First-principles data

clean Si(001) 2×1 surface, four-dimer cell, neutral Bi atom on Si's site, in-plane supercell area 1.18 nm²
functional: rev-vdW-DF2//r²SCAN+rVV10
remark: r2SCAN+rVV10 missed its lab check
ΔE_seg (L9 → L1, surface layer), <0 favourable: -2.21 eV
ΔE_seg (L9 → L2), <0 favourable: -0.80 eV
energy change on moving the atom from the ninth to the third layer, between dimer rows: -0.59 eV
layer-9-to-layer-4 segregation energy, inter-row position, negative values favour segregation: -0.51 eV
energy change on moving the atom from the ninth to the sixth layer: -0.22 eV

clean Si(001)-2×1, strained by +1.5% in its plane, neutral As atom on Si's site, A_cell = 2.44 nm²
functional: r²SCAN+rVV10
remark: this method missed its lab check; a carrier lies partly on the slab's underside; the reference's carrier lies at the surface, so it depends on that one's depth
segregation energy from the ninth atomic layer to the top atomic layer (negative if favourable): -1.29 eV
segregation energy L9 → L2, negative if segregation is favoured: -0.34 eV
E_seg(9→3, between dimer rows), negative if favourable: -0.09 eV
E_seg (9th → 3rd atomic layer, beneath a dimer row), negative when favorable: -0.33 eV
E(layer 4, between dimer rows) − E(layer 9), negative if favorable: -0.12 eV
segregation energy from the ninth atomic layer to the fourth atomic layer (under a dimer row), negative if favorable: -0.46 eV